Computed values

DFT (LDA) run on Cd2Au (space group I4/mcm) finished: ρ = 11.96 g/cm3, mean nearest-neighbour distance = 2.790 Å, a = 6.602 Å, lattice parameter c = 5.375 Å, mean bond length between the Cd site and its 15 nearest neighbours = 3.221 Å